Calculated properties

DFT (PBEsol) run on AsHgP [R3m, rhombohedral] (remark: without LO-TO splitting) finished: highest phonon wavenumber at q = 0 (without LO–TO splitting) = 417 1/cm
HSE06 hybrid DFT run on Co2NiAl intermetallic [P4/mmm, tetragonal], -3% uniaxial strain along [110] (remark: without LO-TO splitting) finished: highest phonon wavenumber at q = 0 (without LO–TO splitting) = 364 1/cm
DFT-LDA run on BiI2PTe2 [Pm, monoclinic] (remark: without LO-TO splitting) finished: highest phonon wavenumber at q = 0 (without LO–TO splitting) = 272 1/cm
DFT-LDA run on AgPdH3 (silver palladium hydride) [P63/mmc, hexagonal], on the lattice of KPdH3 (remark: without LO-TO splitting) finished: highest phonon wavenumber at q = 0 (without LO–TO splitting) = 1423 1/cm